Formula & Space group & System & Theory & Remark & Result \\
\hline
amorphous SiO$_{2}$ with a methylated surface, used as a model of SiOCH, having 2.8 Si-CH$_{3}$ and 1.4 OH per square nanometer & - & reaction Mo(MeCp)(CO)2(NO) → Mo(MeCp)(CO)(NO)* + CO (Mo(MeCp)(CO)2(NO) = dicarbonyl(methylcyclopentadienyl)(nitrosyl)molybdenum), lateral cell area: 1.45 nm² & HSE06-D3(BJ)//r2SCAN+rVV10 & r2SCAN+rVV10 missed its lab check on barriers; from a constrained structure, not a true saddle; one patch of a glass that a learned potential made; the slab may have a lower form & activation barrier from the adsorbed state 1.83 eV; ΔE‡ relative to the separated reactants 0.91 eV \\
gas-phase reaction SiH3(NSi2H6) + NH3 → SiH2(NH2)(NSi2H6) + H2 & - & NSi2H6: disilylamido & transition-state theory on PBE0-D3(BJ) & not checked against measurements; the barrier from the reactants' complex may be much higher & base-10 logarithm of the per-molecule reaction rate in s⁻¹ at 200 °C and p(co-reactant) = 100 Pa -11.7; base-10 logarithm of the per-molecule reaction rate in s⁻¹ at 300 °C and p(co-reactant) = 100 Pa -9.3; base-10 logarithm of the per-molecule reaction rate in s⁻¹ at 400 °C and p(co-reactant) = 100 Pa -7.5 \\
melt-quenched amorphous InGaZnO$_{4}$ (quench rate 3 K/ps) & - & metal atom (of those within 4 Å) whose 1s level changes most at interstitial H (charge +1) & r²SCAN & such values missed their lab check; a learned potential made the glass; some sites include a lasting rearrangement of the glass & absolute ⁷¹Ga C_Q (mean of 5 sites where that metal is Ga) 15.6 MHz; lowest absolute value of e²qQ/h (C_Q) for ⁷¹Ga among 5 such sites occupied by gallium 3.2 MHz; maximum magnitude of C_Q(⁷¹Ga) over 5 such Ga sites 33.1 MHz; standard deviation (1σ) of the magnitude of the ⁷¹Ga quadrupolar coupling constant C_Q over 5 sites where that atom is Ga 11.3 MHz \\
HN(CH$_{3}$)$_{2}$ ligand loss, Hf(HN(CH$_{3}$)$_{2}$)(NH)* → Hf(NH)* + HN(CH$_{3}$)$_{2}$*, on the Hf/N-terminated (100) face of HfN & - & - & harmonic transition-state theory on r2SCAN+rVV10//rev-vdW-DF2 & the same calculation in rev-vdW-DF2 missed its lab check on barriers; the program warned about an electronic state & log10 k$_{fwd}$ (s⁻¹) at 200 °C 3.5; log10 k$_{fwd}$ (s⁻¹) at 300 °C 5.1; log10 k$_{fwd}$ (s⁻¹) at 400 °C 6.2; log10 of the reverse rate coefficient in s⁻¹ per surface site at 300 °C, for unit coverages of the reacting species 6.7 \\
Al$_{0.75}$Sc$_{0.25}$N, layered hexagonal, buckling suppressed by constraint, Lu dopant on 4.17% of cation sites & - & unstressed, disorder represented by a single Al$_{34}$Sc$_{12}$Lu$_{2}$N$_{48}$ quasirandom cell & GGA-PBEsol & not checked against measurements & energy relative to the wurtzite phase 80.4 meV per formula unit \\
regular Al–O bond near the interface between amorphous SiO$_{2}$ and amorphous Al$_{2}$O$_{3}$ on top of it & - & 0.6 Å into the amorphous Al2O3 from interface 1, total charge 0, reaction: Al-O + H2 → Al-H + H-O & HSE & one path at one site in one model; not checked against measurements & E$_{IS}$ − E(site⁰) − E(H$_{2}$, gas) 0.25 eV; apparent activation energy relative to the separated neutral site and gas-phase H$_{2}$ 2.16 eV; relative energy of the final state (zero: separated neutral site and H$_{2}$ gas molecule) 1.42 eV \\
hafnium oxide HfO$_{2}$ & No. 29 & vacancy–N complex (VO–NO), global-minimum configuration found for each charge state & HSE & the supercell may bias an open shell's anisotropy; not checked against measurements & minimum principal component of the elastic dipole tensor for q = 0 (positive = expansive) -3.5 eV; median of the three elastic dipole tensor eigenvalues for the defect with charge 0 (positive when the crystal tends to expand) 0.9 eV; largest principal value of the elastic dipole tensor in charge state 0 (positive for lattice expansion) 4.6 eV \\
SiH$_{4}$* → SiH$_{3}$* + H* on Rh(111) precovered with 7.0 Cl/nm² & - & simulation cell of 1.01 nm² in the surface plane & r2SCAN+rVV10//rev-vdW-DF2 & the same calculation in rev-vdW-DF2 missed its lab check on clean surfaces' barriers; an adsorbed state may be short-lived; the slab's lower magnetic state isn't used & reverse activation energy relative to the separately adsorbed products 0.25 eV \\
lithium copper phosphide Li$_{2}$CuP & No. 194 & relaxed using the r2SCAN functional & r2SCAN + Boltzmann transport with a constant relaxation time & this method missed its lab check on Hall coefficients for a constant mean free path; so anisotropic that a polycrystal's value can lie far from the mean & ordinary Hall coefficient for B ∥ a and ω$_{cτ}$ ≪ 1 at 295 K (R$_{H}$ < 0 for electrons) -30.8 ×10⁻¹⁰ m³/C; initial slope dρ_H/dB of the ordinary Hall resistivity at 295 K for B ∥ c (negative if electron-like) 15.8 ×10⁻¹⁰ m³/C; ordinary Hall effect (OHE) coefficient averaged over orientations at 295 K (weak field, negative for electrons) -15.2 ×10⁻¹⁰ m³/C \\
amorphous Ga-Zn oxide (Ga:Zn = 5:1) & - & O atom (bonded to 3 Ga; to 2 Ga and 1 Zn without the defect; 3.12 Å from the defect) at an O vacancy (charge 0; the missing O was bonded to 3 Ga; nearest metals Ga at 1.6 Å, Ga at 1.6 Å, Ga at 2.3 Å, Ga at 3.3 Å and Ga at 3.7 Å) & r²SCAN & such values missed their lab check; a learned potential made the glass; the sign means little, as η is near 1 & NQCC C_Q for ¹⁷O 4.35 MHz; EFG asymmetry parameter η 0.97 \\
diamond cubic Si & Fd-3m & Mn on Si's site, charge -1, spin 2, about Cs symmetry, nucleus: Mn with 4 Si at 2.43 to 2.47 Å, part of the defect and with the most spin & HSE & not checked against measurements; may be spin-contaminated & C$_{Q}$(⁵⁵Mn) 69.4 MHz; EFG asymmetry parameter η 0.06 \\
Si$_{0.5}$Ge$_{0.5}$(100) with all dimers as OH–Si–Ge–H, alternating in orientation along the row & - & surface Si atom (bonded to O and 2 Ge, and to O of the adsorbate; 1.2 Å below the adsorbate-free surface's top heavy atom) beside reacted O3 (split into 3 × O (on Si)), surface coverage 0.82 nm⁻² & r2SCAN+rVV10 & one random arrangement of the alloy; other products may be lower & internuclear distance of the silicon-oxygen bond 1.64 Å; shortest Si–Ge bond 2.39 Å; maximum Si–Ge bond length 2.44 Å; Si(surface)-O(adsorbate) bond distance 1.64 Å \\
Mo & Im-3m & Ti-O pair (Ti on Mo's site and interstitial O), 108-site supercell & r²SCAN & not checked against measurements & E$_{bind}$ for the most energetically favourable geometry found (positive if bound) 0.853 eV \\
extra Cu atom in amorphous SiOₓ with x = 1.75 & - & charge state q = +1, lowest-energy site per supercell, averaged over supercells & r²SCAN & this method missed its lab check; the glass is a bond-switching model & shortest interatomic distance from Cu 1.96 Å \\
Ru(0001), with a quarter layer of O in hcp hollows (2×2) & - & Cl atom (in BCl2; bonded to B) of reacted BCl3 (split into BCl2 (on O and Ru) and Cl (on Ru)), coverage 0.99 per nm² & r2SCAN on r2SCAN+rVV10 geometries & other products may be lower & Bader effective charge of chlorine in the ground state -0.70 e; Cl Bader charge (core-hole state, incl. hole charge) -0.01 e; number of electrons gained by the adsorbate on core-hole formation from Bader analysis, which overestimates the charge transfer 0.50 \\
a free-standing (001) film of 6 cation layers cut from tetragonal (P42/nmc) ZrO2 & - & indexed on a 3.6 × 3.6 × 5.2 Å cell, with 3 H2O taken up on each face per 26 Å² cell & LDA on r2SCAN+rVV10 geometries & not checked against measurements & ΔE$_{bulk}$ of the parent phase relative to the m-phase (P21/c) 54.7 meV per cation \\
180° domain wall on (100) in polar orthorhombic (Pca21) Hf$_{0.5}$Zr$_{0.5}$O$_{2}$ & - & with the tetragonal pattern reversed and the polar layers in register, cations ordered in planes that alternate along c, at +1% biaxial strain across the polar axis & r2SCAN+rVV10 & not checked against measurements & calculated E$_{gap}$ (of a single domain, on the supercell's k-mesh) 4.49 eV; calculated E$_{gap}$ (with the walls, on the supercell's k-mesh) 4.25 eV; valence-band offset relative to a single domain 0.22 eV; conduction band minimum relative to that of a single domain -0.02 eV \\
amorphous Al$_{2}$O$_{3}$ with 7.2×10¹⁴ OH/cm² & - & reaction O-H* + GeCl4 → O-GeCl3* + HCl, lateral cell area: 1.11 nm² & HSE06-D3(BJ)//r2SCAN+rVV10 & r2SCAN+rVV10 missed its lab check on barriers; includes a surface proton's move; one patch of a glass that a learned potential made; the slab has a lower form & activation barrier from the adsorbed state 0.33 eV \\
Al-doped polar orthorhombic Hf$_{0.5}$Zr$_{0.5}$O$_{2}$ (Pca2₁) with Al on 6.25% of cation sites and charge-compensating vacancies on 1.56% of O sites & - & (001) layer biaxially strained by +2%, one Hf$_{15}$Zr$_{15}$Al$_{2}$O$_{63}$ quasirandom cell, no configurational averaging & r2SCAN+rVV10 & not checked against measurements & average clamped static dielectric constant 27.4; ε$_{⊥}$ (static, normal to the film plane, fixed strain) 30.3; average high-frequency dielectric constant ε$_{∞}$ 4.77; low-frequency dielectric constant along [100], the long axis, at constant strain 21.0; b-axis static k value at fixed strain 30.9; low-frequency dielectric constant along [001], the polar axis, at constant strain 30.3 \\
amorphous Si$_{3}$N$_{4}$, surface groups: 4.3 NH$_{2}$/nm² + 4.3 NH/nm² & - & reaction N-H* + MoCl5 → N-MoCl4* + HCl at a full inhibitor layer of octylphosphonic acid (bound by OctPO3H2 + NH2* → PC8H18O3* + NH3; 4.3 per nm²), less one molecule per cell,, at a gas pressure of 10 Pa, in a 1.16 nm² simulation cell & transition-state theory on optB88-vdW//r2SCAN+rVV10 & not checked against measurements; a higher saddle may lie on the way; from a constrained structure, not a true saddle; its edge-sharing tetrahedra may be unusually reactive; one patch of a glass that a learned potential made; the reference layer relaxed to a lower form; the slab has a lower form; with estimated vibrations & log10 of the net turnover frequency in s⁻¹ at 250 °C, neglecting competing reactions -30.6; log10 of the net turnover frequency in s⁻¹ at 400 °C, neglecting competing reactions -24.2; log10 of the net turnover frequency in s⁻¹ at 550 °C, neglecting competing reactions -20.2 \\
wurtzite-structure AlN with 25% of its cation sites occupied by Sc & - & film orientation (0001), -2% biaxial strain, single quasi-random Al$_{36}$Sc$_{12}$N$_{48}$ supercell, mono-domain & r²SCAN & not checked against measurements & piezoelectric tensor component e$_{33}$ 1.59 C m⁻²; piezoelectric tensor component e$_{31}$ -0.75 C m⁻²; piezoelectric tensor component e$_{15}$ -0.40 C m⁻²; piezoelectric stress constant e$_{31}$,f of a clamped thin film -1.44 C m⁻² \\
NH$_{2}$_ad + O_ad → NH_ad + OH_ad on TaN(10$\bar{1}$1) (ε phase, N-terminated) & - & - & optB88-vdW//rev-vdW-DF2 & the same calculation in rev-vdW-DF2 missed its lab check; the barrier may be too low, as DFT didn't follow the whole path; a much lower path may exist & activation energy E$_{a}$ (reference: reactants adsorbed separately) 1.47 eV \\
4H-SiC (000$\bar{1}$) surface with all dangling bonds capped by H & - & reaction H* + H* → H2(g) (recombinative desorption) at two neighbouring top atoms (C-H and C-H), 0.98 nm² slab cell & transition-state theory on r2SCAN+rVV10 & this method missed its lab check on barriers; a spin crossing wasn't calculated & log10 of the rate constant in s⁻¹ at 1100 °C -1.5; log10 of the rate constant in s⁻¹ at 1350 °C 1.0; log10 of the rate constant in s⁻¹ at 1600 °C 2.8 \\
gaseous Hf(OMe)3(SMe) & - & name: (methanethiolato)trimethoxohafnium & r2SCAN-D4//ωB97X-D3(BJ) & not checked against measurements; the ion is at best metastable; a dipole-bound anion wouldn't show in this basis & adiabatic electron affinity -0.26 eV \\